[r²SCAN+rVV10] hydrogenated amorphous silicon-carbon alloy (a-SiC:H) with 42 at.% H (model composition Si40C44H60), reaction Si-CH3 + HBr → Si-Br + CH4 of one molecule with one Si-CH3 bond, at one 1.89 Å bond picked for a low product, with the attacked Si bonded to 4 C, and the leaving C to 3 H and 1 Si at angles of 104°, 109° and 122° to the bond (remark: the glass is a bond-switching model): zero-point correction to the energy of the molecule beside the bond before it reacts (relative to the free gas and the empty glass) = 0.04 eV, zero-point correction to the reaction energy (from the free gas and the empty glass, with the by-product removed to the gas) = 0.07 eV